NbCoPtAl [Pmmm] was studied in MACE-MPA-0 (machine-learned potential), where its Debye temperature from elastic constants equals 347.8 K.